DFT results

We ran r²SCAN on ScZnInSn (space group Pmmm, No. 47) and found that its resistivity times mean free path along worst axis is 12.0 ×10⁻¹⁶ Ω m². When Zr4GaGe (space group P4/mcc, No. 124) is calculated with r²SCAN, the resistivity times mean free path along worst axis is 17.1 ×10⁻¹⁶ Ω m².